When ZnAl4TcS8 (Cm) is calculated with r²SCAN+rVV10, the formation energy is -1.10 eV per atom. When ScCoSn (P63mc) is calculated with r2SCAN meta-GGA, the net magnetic moment is 0.00 μB per atom. We ran r²SCAN+U on rhombohedral iron(III) fluoride (R-3c) and found that its lead of parallel spins with both orders on one structure is -141.8 meV per magnetic atom, its change of the lead of parallel spins for each 1% more volume is -1.84 meV per magnetic atom, its size of the moments with parallel spins over that in the opposed order is 1.01, its excess volume of parallel spins over the opposed order is -2.89 %, its share of the antiparallel order's lead that 1% more volume takes away is -1.3 % and its lead of the antiparallel order, with both orders on one structure is 142 meV per magnetic atom. We ran HSE06 hybrid DFT on Rb2MnGeCl6 (Fm-3m) and found that its volume is 27.8 Å³ per atom. When Li4IrO5 (P-1) is calculated with r2SCAN meta-GGA, the density is 5.68 g/cm³, the energy above competing phases is -27 meV/atom and the cohesive energy is 4.45 eV/atom. When lanthanum rhodium boride (LaRhB) (P63/mmc) is calculated with DFT (PBE), the density is 7.70 g/cm³, the energy above competing phases is 190 meV/atom, the cohesive energy is 5.87 eV/atom and the states at Fermi level is 0.87 per eV per atom. When NaZn4SbAs2 (R-3m) is calculated with r2SCAN meta-GGA, the volume is 21.7 Å³ per atom. When the Ti-Be compound Ti3Be5 (P4/mmm) is calculated with r2SCAN meta-GGA, the formation energy is -0.10 eV per atom. We ran r2SCAN meta-GGA on strontium calcium gold silicide (SrCaAu2Si2) (P-6m2) and found that its bulk modulus is 70 GPa. When the La-Au-Sn compound La2Au2Sn (P4/mbm) is calculated with r2SCAN meta-GGA, the bulk modulus is 74 GPa. When CoMn2O5(OH) (Pmn21) is calculated with r²SCAN+U, the volume is 8.3 Å³ per atom. We ran DFT (PBEsol) on ThNiAl2 (Pmma) and found that its formation energy is -0.55 eV per atom.